DFT results

1. hydroxylated (101) face of α-cristobalite SiO2 with 4.9 OH nm⁻² present as single silanols, band of the O-H stretch of OH bonded to Si and Y (one mode per cell) at the reacting site before the step Y-O-H* + HfCl4 → Y-O-HfCl3* + HCl (earlier: YCp3 binds at O-H and loses Cp as CpH, then H2O replaces the grafted group's Cp with OH, releasing CpH (twice)), 1.6 nm² per periodic cell: rev-vdW-DF2 (remark: such values missed their lab check in r2SCAN+rVV10; one OH had gained or lost an atom beforehand, which the equation doesn't show) harmonic frequency 3702 1/cm